Computed values

Q: What does DFT-PBEsol give for CuRuMoNi (F-43m)?
A: The mass per unit volume is 10.33 g/cm³, the nearest-neighbor distance averaged over all atoms is 2.554 Å, the lattice parameter a is 5.899 Å and the average distance from the Mo site to its 8 nearest neighbors is 2.554 Å.

Q: What does DFT (LDA) give for FeCl2 (R-3m)?
A: The min. optical phonon freq. at Γ (imag. as negative) is 166.1 cm-1.

Q: What does DFT-PBEsol give for Fe2AsBr (P-6m2) (no spin) (remark: doubtful)?
A: The c lattice constant is 5.552 Å.

Task: estimate the HSEsol result for LuCN (C2/m).
Answer: calculated lowest direct bandgap 2.394 eV